## Zr<sub>2</sub>OF<sub>5</sub> [I4/mmm]
PBEsol results
energy of formation: -3.51 eV/atom

## LaYNi4Ga2 [P-6m2]
PBEsol results
density of states within about 0.2 eV of the Fermi level: 0.622 states/eV per atom
shear modulus (Hill average): 37.98 GPa
Young's modulus (Hill average): 100.5 GPa
elastic constant C11: 191.1 GPa
elastic constant C12: 88.00 GPa
elastic constant C13: 57.70 GPa

## Sc3RhGaAl2SnGe [Ima2]
PET-MAD-S 1.6 (machine-learned potential) results
energy of formation: -0.82 eV/atom

## Nb<sub>5</sub>Sn [Cmmm]
HSE06 results
energy of formation: -0.17 eV/atom